First-principles data

Calculations on a neutral lanthanum vacancy in La3ZrSb5 in P6_3/mcm, No. 193 (pure-element reservoirs, 36-atom supercell) with LDA (remark: doubtful: it includes the strain energy of another functional's geometry) yield an E_f of 4.34 eV.